Simulation summary

With r²SCAN, we obtain for ScPd6Al (space group P4/mmm) a Sc 3d PDOS per atom integrated over occupied states of 1.7, a band center ε_3d − EF of occupied Sc states of -2.42 eV, a Pd 4d PDOS per atom integrated over occupied states of 9.3, a band center ε_4d − EF of occupied Pd states of -2.75 eV, an Al 3p PDOS per atom integrated over occupied states of 1.9 and a band center ε_3p − EF of occupied Al states of -3.92 eV. With r²SCAN, we obtain for hexagonal S3ScZr (space group P-6c2, hexagonal) a Sc 3d PDOS per atom integrated over occupied states of 1.7, a Zr 4d PDOS per atom integrated over occupied states of 2.7, a S 3p PDOS per atom integrated over occupied states of 4.7 and a band center ε_3p − EF of occupied S states of -4.09 eV. With r²SCAN, we obtain for MgRh4Zn7 (space group P-1) a Rh 4d PDOS per atom integrated over occupied states of 8.8, a band center ε_4d − EF of occupied Rh states of -2.23 eV, a Zn 3d PDOS per atom integrated over occupied states of 10 and a band center ε_3d − EF of occupied Zn states of -7.41 eV. Calculations on orthorhombic AgClO4·H2O (space group Pbca, orthorhombic) with r²SCAN+rVV10 yield an O 2p PDOS per atom integrated over occupied states of 4.8 and a band center ε_2p − E_VBM of occupied O states of -4.32 eV. Calculations on TlGdMnSe3 (space group Cmcm) with r²SCAN+rVV10 yield a Tl 6s PDOS per atom integrated over occupied states of 1.9, a band center ε_6s − E_VBM of occupied Tl states of -4.42 eV, a Tl 6p PDOS per atom integrated over occupied states of 0.9, a Gd 5d PDOS per atom integrated over occupied states of 1.9, a Gd 4f PDOS per atom integrated over occupied states of 7.1 and a band center ε_4f − E_VBM of occupied Gd states of -4.72 eV. With r²SCAN, we obtain for cubic CoCrGaV (space group F-43m, cubic) a V 3d PDOS per atom integrated over occupied states of 3.9, a band center ε_3d − EF of occupied V states of -2.13 eV, a Cr 3d PDOS per atom integrated over occupied states of 5.2, a band center ε_3d − EF of occupied Cr states of -2.11 eV, a Co 3d PDOS per atom integrated over occupied states of 7.9 and a band center ε_3d − EF of occupied Co states of -2.22 eV. With r²SCAN, we obtain for Heusler Cu2InY an Y 4d PDOS per atom integrated over occupied states of 2.5, a band center ε_4d − EF of occupied Y states of -2.31 eV, a Cu 3d PDOS per atom integrated over occupied states of 9.7, a band center ε_3d − EF of occupied Cu states of -3.02 eV, an In 5s PDOS per atom integrated over occupied states of 1.2 and a band center ε_5s − EF of occupied In states of -6.12 eV. With r²SCAN, we obtain for Ni3Cu2 (space group R-3m) a Ni 3d PDOS per atom integrated over occupied states of 8.8, a band center ε_3d − EF of occupied Ni states of -2.03 eV, a Cu 3d PDOS per atom integrated over occupied states of 9.8 and a band center ε_3d − EF of occupied Cu states of -3.03 eV. With r²SCAN+rVV10, we obtain for rhombohedral BaSe (space group R3m, rhombohedral) a Ba 5p PDOS per atom integrated over occupied states of 6.0, a band center ε_5p − E_VBM of occupied Ba states of -12.22 eV, a Se 4p PDOS per atom integrated over occupied states of 5.5 and a band center ε_4p − E_VBM of occupied Se states of -0.99 eV. Calculations on orthorhombic CaFe2HO9P2 (space group Pbam, orthorhombic) with r²SCAN+U yield a Fe 3d PDOS per atom integrated over occupied states of 5.9, a band center ε_3d − E_VBM of occupied Fe states of -5.53 eV, a H 1s PDOS per atom integrated over occupied states of 0.3, a band center ε_1s − E_VBM of occupied H states of -7.99 eV, a P 3p PDOS per atom integrated over occupied states of 1.0 and a band center ε_3p − E_VBM of occupied P states of -7.10 eV. Calculations on hexagonal CuGdPb (space group P63/mmc, hexagonal) with r²SCAN yield a Gd 5d PDOS per atom integrated over occupied states of 2.1, a band center ε_5d − EF of occupied Gd states of -2.23 eV, a Gd 4f PDOS per atom integrated over occupied states of 7.0, a band center ε_4f − EF of occupied Gd states of -5.80 eV, a Cu 3d PDOS per atom integrated over occupied states of 9.7 and a band center ε_3d − EF of occupied Cu states of -3.02 eV. Calculations on rhombohedral CeSSeY (space group R3m, rhombohedral) with r²SCAN yield a S 3p PDOS per atom integrated over occupied states of 4.5 and a band center ε_3p − EF of occupied S states of -5.24 eV. Calculations on monoclinic O2SSbY (space group P21/m, monoclinic) with r²SCAN yield an O 2p PDOS per atom integrated over occupied states of 5.0, a band center ε_2p − E_VBM of occupied O states of -4.32 eV, a S 3p PDOS per atom integrated over occupied states of 4.8 and a band center ε_3p − E_VBM of occupied S states of -1.69 eV. With r²SCAN, we obtain for Au6Zn12Ga (space group R-3) an Au 5d PDOS per atom integrated over occupied states of 9.7, a band center ε_5d − EF of occupied Au states of -5.37 eV, a Zn 3d PDOS per atom integrated over occupied states of 10, a band center ε_3d − EF of occupied Zn states of -7.78 eV, a Ga 4s PDOS per atom integrated over occupied states of 1.5 and a band center ε_4s − EF of occupied Ga states of -6.73 eV. Calculations on cubic AuBaSbSr (space group F-43m, cubic) with r²SCAN+rVV10 yield a Sb 5p PDOS per atom integrated over occupied states of 4.8 and a band center ε_5p − E_VBM of occupied Sb states of -1.35 eV. Calculations on monoclinic Al3InY3 (space group C2/m, monoclinic) with r²SCAN yield an Y 4d PDOS per atom integrated over occupied states of 2.0, a band center ε_4d − EF of occupied Y states of -1.56 eV, an In 5s PDOS per atom integrated over occupied states of 1.0, a band center ε_5s − EF of occupied In states of -6.46 eV, an In 5p PDOS per atom integrated over occupied states of 2.3 and a band center ε_5p − EF of occupied In states of -2.95 eV. Calculations on Ba2ZnUTe5 (space group Cmc21) with r²SCAN+rVV10 yield a Ba 5p PDOS per atom integrated over occupied states of 6.0, a band center ε_5p − E_VBM of occupied Ba states of -13.31 eV, a Zn 3d PDOS per atom integrated over occupied states of 10, a band center ε_3d − E_VBM of occupied Zn states of -7.11 eV, a U 6d PDOS per atom integrated over occupied states of 2.5 and a U 5f PDOS per atom integrated over occupied states of 3.0. With r²SCAN, we obtain for SrRhZn2Ga (space group P4/mmm) a Rh 4d PDOS per atom integrated over occupied states of 8.7, a band center ε_4d − EF of occupied Rh states of -3.11 eV, a Zn 3d PDOS per atom integrated over occupied states of 10, a band center ε_3d − EF of occupied Zn states of -7.40 eV, a Ga 4s PDOS per atom integrated over occupied states of 1.5 and a band center ε_4s − EF of occupied Ga states of -6.53 eV. Calculations on hexagonal FeNiTe3 (space group P-6c2, hexagonal) with r²SCAN yield a Ni 3d PDOS per atom integrated over occupied states of 8.9, a band center ε_3d − EF of occupied Ni states of -2.14 eV, a Fe 3d PDOS per atom integrated over occupied states of 6.7, a band center ε_3d − EF of occupied Fe states of -3.13 eV, a Te 5s PDOS per atom integrated over occupied states of 1.9 and a band center ε_5s − EF of occupied Te states of -11.77 eV. With r²SCAN, we obtain for hexagonal GaNNbTi (space group P-6m2, hexagonal) a Ga 4p PDOS per atom integrated over occupied states of 2.2, a band center ε_4p − EF of occupied Ga states of -3.25 eV, a N 2p PDOS per atom integrated over occupied states of 4.0 and a band center ε_2p − EF of occupied N states of -6.18 eV. Calculations on monoclinic CaPb2S6U (space group P21/c, monoclinic) with r²SCAN+rVV10 yield a Pb 6s PDOS per atom integrated over occupied states of 1.9, a band center ε_6s − E_VBM of occupied Pb states of -6.46 eV, a Pb 6p PDOS per atom integrated over occupied states of 1.4, a U 6d PDOS per atom integrated over occupied states of 2.9, a U 5f PDOS per atom integrated over occupied states of 2.8 and a band center ε_5f − E_VBM of occupied U states of -1.26 eV. Calculations on trigonal IrMnO6Pt (space group P-31c, trigonal) with r²SCAN+U yield an O 2p PDOS per atom integrated over occupied states of 4.9 and a band center ε_2p − EF of occupied O states of -4.28 eV. With r²SCAN, we obtain for tetragonal AgAu2BaIn (space group I-4m2, tetragonal) an In 5s PDOS per atom integrated over occupied states of 1.6, a band center ε_5s − EF of occupied In states of -5.26 eV, an In 5p PDOS per atom integrated over occupied states of 2.4 and a band center ε_5p − EF of occupied In states of -2.88 eV. Calculations on tetragonal GaLa2Rh4Sn3 (space group P-4m2, tetragonal) with r²SCAN yield a La 5d PDOS per atom integrated over occupied states of 2.0, a band center ε_5d − EF of occupied La states of -2.40 eV, a La 4f PDOS per atom integrated over occupied states of 0.2, a band center ε_4f − EF of occupied La states of -1.68 eV, a Rh 4d PDOS per atom integrated over occupied states of 8.5 and a band center ε_4d − EF of occupied Rh states of -2.45 eV. Calculations on orthorhombic Au2SnTe3 (space group Imm2, orthorhombic) with r²SCAN+rVV10 yield an Au 5d PDOS per atom integrated over occupied states of 9.7, a band center ε_5d − EF of occupied Au states of -4.30 eV, a Sn 5s PDOS per atom integrated over occupied states of 1.5, a band center ε_5s − EF of occupied Sn states of -8.14 eV, a Sn 5p PDOS per atom integrated over occupied states of 2.2 and a Te 5s PDOS per atom integrated over occupied states of 1.8. Calculations on monoclinic Ag2Al2GeS6 (space group C2/m, monoclinic) with r²SCAN yield an Ag 4d PDOS per atom integrated over occupied states of 9.8, a band center ε_4d − E_VBM of occupied Ag states of -2.99 eV, an Al 3p PDOS per atom integrated over occupied states of 1.7, a Ge 4s PDOS per atom integrated over occupied states of 1.2, a band center ε_4s − E_VBM of occupied Ge states of -9.07 eV and a Ge 4p PDOS per atom integrated over occupied states of 2.2. With r²SCAN, we obtain for monoclinic Na2PaS4Y (space group P2/m, monoclinic) an Y 4d PDOS per atom integrated over occupied states of 1.8, a Pa 6d PDOS per atom integrated over occupied states of 2.5, a Pa 5f PDOS per atom integrated over occupied states of 1.9, a band center ε_5f − EF of occupied Pa states of -1.09 eV, a S 3p PDOS per atom integrated over occupied states of 4.8 and a band center ε_3p − EF of occupied S states of -4.19 eV. Calculations on rhombohedral Ag4Al2Mg (space group R-3m, rhombohedral) with r²SCAN yield an Ag 4d PDOS per atom integrated over occupied states of 9.8, a band center ε_4d − EF of occupied Ag states of -5.53 eV, an Al 3p PDOS per atom integrated over occupied states of 2.9 and a band center ε_3p − EF of occupied Al states of -3.19 eV. Calculations on orthorhombic Sc5Si2Sn2 (space group Cmce, orthorhombic) with r²SCAN yield a Si 3p PDOS per atom integrated over occupied states of 3.3 and a band center ε_3p − EF of occupied Si states of -2.57 eV. With r²SCAN+rVV10, we obtain for rhombohedral At6CsPa (space group R-3m, rhombohedral) a Cs 5p PDOS per atom integrated over occupied states of 6.0, a band center ε_5p − E_VBM of occupied Cs states of -8.58 eV, a Pa 6d PDOS per atom integrated over occupied states of 2.8, a band center ε_6d − E_VBM of occupied Pa states of -3.31 eV, a Pa 5f PDOS per atom integrated over occupied states of 1.7 and a band center ε_5f − E_VBM of occupied Pa states of -1.29 eV. Calculations on orthorhombic CaRh2Sr2 (space group Immm, orthorhombic) with r²SCAN yield a Rh 4d PDOS per atom integrated over occupied states of 9.0 and a band center ε_4d − EF of occupied Rh states of -1.49 eV. Calculations on rhombohedral I6NaSn2Tl (space group R3, rhombohedral) with r²SCAN+rVV10 yield a Tl 6s PDOS per atom integrated over occupied states of 2.0, a band center ε_6s − E_VBM of occupied Tl states of -4.84 eV, a Tl 6p PDOS per atom integrated over occupied states of 0.9, a Sn 5s PDOS per atom integrated over occupied states of 1.9, a band center ε_5s − E_VBM of occupied Sn states of -6.10 eV and a Sn 5p PDOS per atom integrated over occupied states of 1.7.